First-principles data

* Zn$_{2}$Pb$_{3}$Te$_{5}$ [R-3m, No. 166]: r2SCAN electronic DOS in a window of about ±0.2 eV centered on the Fermi energy 0.050 states/eV per atom
* ZrS$_{2}$O$_{6}$ [P-3m1, No. 164], in the ZrSe$_{2}$O$_{6}$ lattice: rev-vdW-DF2 elastic stiffness coefficient c$_{33}$ 8.55 GPa, elastic stiffness coefficient c$_{44}$ 9.29 GPa, Poisson's ratio ν$_{H}$ in the Hill approximation 0.156